compound, symmetry, system, functional, result
Co3Fe5, #229, -1.5% isotropic strain within the (111) plane, GGA-PBEsol, calculated VBM–CBM gap 0.00 eV
K2S, #225, -, GW (G₀W₀@PBE), calculated smallest direct gap 4.602 eV
WMnCd2O6, #225, -, PBE+U, largest local spin magnetic moment μ_spin 4.360 Bohr magnetons
Nb3Mo3CN5, #99, -, rev-vdW-DF2, density of states within about 0.4 eV of the Fermi energy 0.448 states/eV per atom
CdBr2, -, "sheet, +0.75% biaxial strain in its plane", r2SCAN meta-GGA, ionisation energy 7.68 eV
SnTi2Ba3O9, #65, -2% isotropic strain within the (001) plane, GGA-PBE, "strain energy Es 11.33 meV/atom; average in-plane normal stress (+ tensile, − compressive) -6.705 GPa"
GeSi5, #12, uniaxial strain ∥ [001]: -0.5%, Tersoff (force field), "strain energy Es 0.265 meV/atom; σ (uniaxial, tension positive) -0.834 GPa"
BaCaAl7Ga, P2, "+2% biaxial strain in the (010) plane, other dimensions held", GGA-PBE, average nearest-neighbor distance 2.851 angstrom; min. Ca–1NN distance 3.437 angstrom; largest Ca–ligand distance in the first coordination shell 3.670 angstrom